{"compound": "VGaF3", "space_group": "No. 221", "system": "-2% (001) biaxial strain", "method": "PBEsol+U", "magnetic moment [μ_B/atom]": 0.00}
{"compound": "Sc2V2O7", "space_group": "No. 12", "system": "ferromagnetic order", "method": "SCAN", "magnetic moment [μ_B/atom]": 0.18}